First-principles data

* fcc copper: PBEsol bulk modulus 166 GPa [measured: bulk modulus = 133 GPa (298 K)]